DFT results

the 3rd TS of Si-Ge scission in SiGe wet etching (etchant HF, water solvent, cluster model SiH(SiH3)2-GeH3) (3 further explicit waters, etchant at 1 mol/L, associative path; at this point: H transfer) was studied in ωB97M-V/SMD//B3LYP-D4, where its Wiberg bond index of the Si–Ge bond to the leaving group equals 0.04, its intrinsic atomic orbital (IAO) charge on the Si center equals 0.71 e and its leaving Ge atom charge (IAO) equals -0.24 e.

Within ωB97M-V/SMD//B3LYP-D4, the second transition state in the aqueous oxidation of the Si-Ge bond of SiH2F-GeH3 (a cluster model of SiGe) by HO2⁻ (3 further explicit waters, etchant at 1 mol/L, multistep oxidation; at this point: Ge-O forms, Si-Ge breaks and O-O breaks) is found to have a Wiberg bond index of the Si–Ge bond to the leaving group of 0.65, an intrinsic atomic orbital (IAO) charge on the Si center of 1.13 e and a leaving Ge atom charge (IAO) of 0.10 e.